First-principles data

TiNb3 [Fm-3m], (110) surface, 4.6 Å film / r2SCAN meta-GGA / work function Φ 4.4 eV
YNi2CuGa4 [R-3m], (11-20) surface, 8.1 Å film / r²SCAN+rVV10 / work function Φ 4.3 eV
TiPd2Sn, (100) film, about 8 Å thick ({110} on the underlying tetragonal axes) / r2SCAN meta-GGA / work function Φ 4.5 eV
InSn5, (010) slab, thickness ≈ 14 Å, indexed as {110} in the underlying tetragonal cell, Si substituted for the outermost Sn / GGA-PBEsol / work function Φ 4.8 eV
TaPd2 [I4/mmm], (001) facet, 12.5 Å thin film / r2SCAN meta-GGA / work function Φ 5.1 eV
Ti6Al2C [Fm-3m], (111) surface, 14.1 Å film / BEEF-vdW (remark: doubtful) / work function Φ 4.4 eV
Ta2Ni2GeSi [Pmc2_1], (010) facet, 14.1 Å thin film / GGA-PBEsol / work function Φ 4.3 eV
Cr4Ni [Fmmm], (001) surface, 9.9 Å film / r2SCAN meta-GGA / work function Φ 5.0 eV
Sc5Bi4Se, (001) slab, about 15 Å thick, orientation given in the ordered crystal's axes, with indium in place of the outermost bismuth / HSE06 hybrid DFT / work function Φ 4.6 eV
Ga2AsSb [P2_1], (100) facet, 11.4 Å thin film / WC / work function Φ 4.5 eV
Ta3Ga2N [P4132], (001) surface, 3.5 Å film / r2SCAN meta-GGA / work function Φ 4.0 eV
Y2SiSe [R-3m], (11-20) surface, 12.1 Å film / r²SCAN+rVV10 / work function Φ 3.8 eV